formula & symmetry & theory & remark & result \\
\hline
monoclinic YSc2Al3N6 & Cm & DFT (PBE) & doubtful: it includes the strain energy of another functional's geometry & enthalpy of formation -1.52 eV per atom \\
trigonal Ga2Al4NSb5 & P3m1 & PET-OMAD-S (machine-learned potential) & without LO-TO splitting & ω_max(Γ) 700 1/cm \\